BaSrNb2O6 in P4/mmm, tetragonal was studied in PBEsol, where its ΔE_f equals -2.96 eV per atom.
Within PBE+U, KFe2F5 in C2/c, monoclinic is found to have a ΔE_f of -2.67 eV per atom.
RuAuAg2 in Pmm2, orthorhombic was studied in optB88-vdW, where its ΔE_f equals 0.34 eV per atom.
PbSi3Ge4 in P-4m2, tetragonal was studied in PW91, where its ΔE_f equals 0.15 eV per atom.